DFT results

- monoclinic N24 Si7 Sn5 Zn12 [C2]: r²SCAN G-modulus 97 GPa, Young modulus 247 GPa
- monoclinic ordered Ba0.25Ca0.75TeO4 [P2]: r²SCAN calculated density 4.81 g/cm3, cohesive energy (E_coh) 4.55 eV atom⁻¹
- hexagonal In1 La5 N4 [P6_3/mmc]: r²SCAN magnetic moment per atom 0.0 μB per atom
- beta-NaVO3 [Pnma]: r2SCAN+rVV10 magnetic moment per atom 0.0 μB per atom
- Mo6Ru3PtN2 [R32]: r²SCAN magnetic moment per atom 0.0 μB per atom
- (001) monoclinic Cs1 O6 Rh3 surface [C2/m]: r²SCAN specific surface energy 0.3 J/m2
- (01-1) triclinic Bi6 O12 Ru1 surface [P-1]: r²SCAN specific surface energy 0.3 J/m2
- Mo2Ga2C [P63/mmc], (0001) surface: r²SCAN workfunction 4.6 eV
- (001) monoclinic Nd8 O9 Se3 surface [C2/m]: r²SCAN specific surface energy 0.6 J/m2
- triclinic Hf1 Nb1 O4 [P-1]: r²SCAN (remark: the magnetic order is undecided) magnetic moment per atom 0.2 μB per atom
- monoclinic Nb3 S4 Ti2 [C2/m]: PBEsol enthalpy of formation -1.2 eV atom⁻¹
- Sr8Bi3SbO18 [P-1], Na on Sr's site: the study of a defect (r2SCAN, against HSE06's band edges) dopant defect formation energy with E_F at the centre of the gap 1.67 eV